NiPt2Ta (100) surface (space group Pmmn, no. 59), 6.6 Å slab
functional: r2SCAN+rVV10
near-Fermi-level density of states (DOS, window half-width ≈ 0.2 eV): 0.433 states/eV per atom

InNa3P2O8 (space group C2/m, no. 12), neutral Na vacancy (6-fold site), 42-atom supercell, elemental reference states
functional: r2SCAN+D3(BJ)
remark: doubtful: it includes the strain energy of another functional's geometry
formation energy E_f: 5.41 eV

Bi2Sr5O2 (space group P4/mmm, no. 123), Ca at the Sr position (14-fold site), 1-in-20 replacement
functional: DFT-r2SCAN
substitution energy: -0.18 eV

1T-NiLi2O2 (0001) surface, 9.9 Å slab
functional: DFT-r2SCAN
maximum spin magnetic moment on a single atom: 1.621 μ_B